Simulation summary

cubic Laves phase Cr₂Ta
functional: PBEsol
net magnetization: 0.0 μ_B/atom

Na2Sc2SnS6 (C2/m), start: r²SCAN
functional: G0W0@r2SCAN
smallest vertical quasi-particle gap at the G₀W₀ level with an r²SCAN reference: 3.13 eV
r2SCAN-based G0W0 direct–fundamental gap difference: 0.40 eV

Pt-Ga-Al compound PtGaAl (F4̄3m), (111)-oriented surface
functional: r²SCAN
E_surf: 1.1 J/m²

GdMnSc₂₂Se₂₄Te₁₂ (Pmm2)
functional: r2SCAN+rVV10
heat of formation: -1.7 eV/atom

antifluorite lithium sulfide (Fm3̄m)
functional: r²SCAN
heat of formation: -1.5 eV/atom
observed: formation enthalpy -447.27 kJ/mol (C1, 298.15 K)

lithium zirconium niobium nitride (LiZrNbN₃) (Cmcm), (100)-oriented surface
functional: PBEsol
work function φ: 3.2 eV

lithium copper zinc telluride (LiCuZnTe₂) (R3m)
functional: r²SCAN
compression modulus: 49 GPa

lithium scandium titanium nitride (Li₂Sc₃Ti₄N₉) (C2/m), ion: Cu, by: interstitial, directions: 1
functional: HSE06 (on a learned potential's structures, which DFT didn't relax again where its forces were small, with any size correction from that potential's own relaxations, and in HSE06's lattice)
remark: here with no correction for the supercell's size
HSE06-calculated migration energy Em of Cu_i along the easiest route: 3.08 eV